Calculated properties

Al2La8Si in C2/m was studied in r2SCAN meta-GGA, where its Re ε_r at 633 nm wavelength equals -7.1 and its imaginary permittivity ε″ at 633 nm equals 25.
α-NaNH2 in Fddd was studied in HSE06 hybrid DFT, where its calculated E_g (direct) equals 3.32 eV and its calculated band gap in the presence of spin-orbit coupling equals 3.32 eV.
Within r2SCAN+rVV10, Sn6PTe3S2 in C2/m is found to have a ratio of absorption cross-section to particle volume for a small sphere suspended in water at wavelengths of 400 to 700 nm of 8.7 μm²/μm³ and a ratio of absorption cross-section to particle volume for a small sphere suspended in water at wavelengths of 700 to 1350 nm of 1.8 μm²/μm³.
Within r2SCAN+rVV10, C14H16N2O5S in P-1 is found to have an electron effective mass at 17° from the a axis of 15 m_0 and a m_e* at 21° from the (010) plane normal of 17 m_0.
Zn5Cu2Ir in I4/mmm was studied in r2SCAN meta-GGA, where its L* equals 81, its CIELAB a* equals 5, its CIE 1976 b* coordinate equals 13 and its metric chroma C*_ab equals 14.
InNa2KCl6 in R3 was studied in r2SCAN+rVV10 shifted to the HSE06 gap, where its photon energy at which the direct absorption coefficient reaches 1 μm⁻¹ equals 5.32 eV, its calculated optical absorption onset relative to E_g equals 0.06 eV, its photon energy at which the direct absorption coefficient reaches 10 μm⁻¹ equals 5.58 eV, its α_direct at λ = 589 nm equals 0.00 per μm and its photovoltaic efficiency limit of a 0.5 μm film from direct optical transitions equals 0.0 %.
In2BeBr4 in P2_1/m was studied in r2SCAN with spin–orbit coupling, where its band gap E_g including spin-orbit coupling (r2SCAN) equals 2.79 eV.
Co5Hf4Sc in P4/mmm was studied in r2SCAN meta-GGA, where its Sc 3d PDOS at E_F (states/eV/Sc atom) equals 0.32, its Hf 5d PDOS at E_F (states/eV/Hf atom) equals 0.40 and its Co 3d PDOS at E_F (states/eV/Co atom) equals 0.15.
Within r2SCAN+U+rVV10, PbInTiBr6 in P1 is found to have an effective mass of holes within the layers of 2.7 m_0, a hole density-of-states effective mass of 2.1 m_0, a valence-band effective DOS at 300 K of 7.6e+19 per cm³, a spacing between the uppermost valence band and the next one of like spin of 0.64 eV and an absolute energy difference between the majority- and minority-spin VBMs of 0.48 eV.
Sr3(AsO4)2 in P21/c was studied in r2SCAN meta-GGA, where its m_h* (5° from c*) equals 23 m_0, its b-axis hole mass m_h,b equals 24 m_0 and its valence-band hole effective mass at an angle of 5° to a equals 42 m_0.
Within r2SCAN meta-GGA, Al2TbGe2 in P-3m1 is found to have an unscreened free-carrier plasma energy ħω_p of 4.80 eV, a lowest unscreened intraband plasma energy over electric-field directions of 1.84 eV, a lowest volume plasmon energy E_p of 15.45 eV, an interband transition threshold of 0.34 eV, an α_s (opaque sample) of 48 % and a visible light transmittance of a 10 nm film of 28 %.
cobalt arsenate in I-4 was studied in r2SCAN+U, where its cell volume per atom equals 11 Å³/atom.